DFT results

DFT (PBEsol) gives orthorhombic ZnMgSe₂ [Pmn2₁, No. 31] an average volume per atom of 24.3 A^3/atom.
PBE0@PBE predicts that zinc-blende GaN [F-43m] has a theoretical minimum direct energy gap of 3.677 eV. Experiment gives it a band gap of 3.3 eV (zincblende, direct).